{"compound": "bare W(110) vs. amorphous Si3N4 (4.3 nm⁻² NH2, 4.3 nm⁻² NH)", "system": "initial uptake of methoxo(methyl)bis(methylcyclopentadienyl)hafnium after the inhibitor acetic acid (100 Pa; a layer with a one-molecule gap in each cell wherever it stays), precursor at 10 Pa", "method": "transition-state theory on optB88-vdW//r2SCAN+rVV10 (no better than guessing on published processes)", "remark": "r2SCAN+rVV10 missed its lab check on sticking probabilities; first steps on ideal surfaces, not a film's selectivity; one patch of a glass that a learned potential made; the slab has a lower form; this approach missed its lab check on selectivity; uptake on Si3N4 may be too low; uptake on W(110) is rough", "log10 of the relative uptake rate on W(110) versus Si3N4 at 150 °C": -9.2, "log10 of the relative uptake rate on W(110) versus Si3N4 at 250 °C": -7.4, "log10 of the relative uptake rate on W(110) versus Si3N4 at 350 °C": -6.1}